According to PBE, ZrVSi2 (space group Pmmm, no. 47) (cell parameters taken from TiVSi2) has a transverse elastic wave velocity in the polycrystal of 3.669 km/s and a Debye characteristic temperature from elastic data of 510.8 K. According to PBEsol, CsMnH3 (space group Pm-3m, no. 221) has a transverse elastic wave velocity in the polycrystal of 2.583 km/s and a Debye characteristic temperature from elastic data of 353.1 K.